Q: What does SevenNet-l3i5 (machine-learned potential) give for SrMgHfTiO6 (space group Pmm2) (remark: doubtful: the cell and its end members may not have kept one structure)?
A: The energy of mixing from Sr2HfTiO6 and Mg2HfTiO6 in the P4mm structure is -3.876 meV/atom.